Simulation summary

mixed H/Cl-terminated Si(100)-(2×1), made from the one-H-per-dimer-atom surface by replacing 3.4 H per nm² with Cl, removal of one surface atom as SiCl2(g), 1.18 nm² surface cell / RPBE//r2SCAN+rVV10 (remark: not checked against measurements; an upper bound) / removal energy at the easiest site found, with any ligands taken from the surface: 4.28 eV
Ga-doped anatase TiO2 with 2 Ga on the Ti sublattice and 2 H at interstitial sites per 8 f.u., most stable configuration found, fully relaxed cell, P21 symmetry, ideal anatase axes with a ≤ b / GGA-PBEsol (remark: not checked against measurements) / a: 3.733 Å / b-axis lattice constant: 3.733 Å / c-axis lattice constant: 9.757 Å / V/Z: 33.99 Å³ / maximum absolute deviation of the lattice angles α, β, γ from 90°: 0.4 degrees